{"compound": "Sn5OsRu8ReTa3Lu2", "space_group": "Pmm2", "system": "(001) surface plane", "method": "DFT-r2SCAN", "surface energy [J/m²]": 1.64}
{"compound": "Mn3O2Te", "space_group": "Ibam", "method": "DFT-HSE06", "computed band gap [eV]": 0.81}
{"compound": "Fe7Si", "space_group": "Pm-3", "system": "u: 7.6, double counting: fixed, bands: pbesol, kelvin: 600", "method": "PBEsol+DMFT at 600 K with U = 7.6 eV and a fixed double counting", "magnetic ions' share of the states at the poorer edge of the gap by DMFT, taken as 0 if there is no gap or a wide band sets it [%]": 0.00}
{"compound": "BaFe4O12As2", "space_group": "R3m", "method": "r2SCAN+U", "bulk modulus [GPa]": 126}